Computed values

CH3NC* dissociation to CH2NC* + H* at the (110) surface of molybdenum | harmonic transition-state theory on RPBE//rev-vdW-DF2 | log10 of the forward rate constant in s⁻¹ at 200 °C 2.8 | log10 of the forward rate constant in s⁻¹ at 300 °C 4.5 | log10 of the forward rate constant in s⁻¹ at 400 °C 5.7 | log10 of the backward rate constant in site⁻¹ s⁻¹ at 300 °C and unit coverages 5.6